First-principles data

[r²SCAN] Heusler Ni2MnAl: site-resolved magnetic moment (Ni) = 0.61 Bohr magnetons, site-resolved magnetic moment (Mn) = 3.63 Bohr magnetons, site-resolved magnetic moment (Al) = -0.04 Bohr magnetons
[r²SCAN] MnPdAu2 (space group I-4m2): site-resolved magnetic moment (Mn) = 4.28 Bohr magnetons, site-resolved magnetic moment (Pd) = 0.13 Bohr magnetons